Computed values

At the r2SCAN with HSE06's shift level, amorphous Zn49Ga25Zr20In6 oxide (remark: a learned potential made the glass) shows a refractive index at 633 nm of 2.005. According to r2SCAN with HSE06's shift, Si0.597N0.403:H glass (28 at.% H, mass density 2.331 g cm⁻³) (remark: a learned potential made the glass; this method failed a lab check: refractive index) has a refractive index at 633 nm of 2.578.